First-principles data

crystal; space group; method; result
YZnCl5; C2/c; r2SCAN+rVV10; "mean atoms-in-molecules (AIM) charge on Y 2.20 e; mean atoms-in-molecules (AIM) charge on Zn 1.20 e; mean atoms-in-molecules (AIM) charge on Cl -0.68 e"
MnNb2Ta5; Pbam; r2SCAN; "mean atoms-in-molecules (AIM) charge on Ta -0.02 e; mean atoms-in-molecules (AIM) charge on Nb 0.23 e; mean atoms-in-molecules (AIM) charge on Mn -0.35 e"
CaBi2O3(TeO3); R3; r2SCAN; "mean atoms-in-molecules (AIM) charge on Ca 1.61 e; mean atoms-in-molecules (AIM) charge on Bi 1.90 e; mean atoms-in-molecules (AIM) charge on Te 2.34 e; mean atoms-in-molecules (AIM) charge on O -1.29 e"
Bi4Ca4Sr3; Immm; r2SCAN+rVV10; "mean atoms-in-molecules (AIM) charge on Sr 1.33 e; mean atoms-in-molecules (AIM) charge on Ca 1.27 e; mean atoms-in-molecules (AIM) charge on Bi -2.26 e"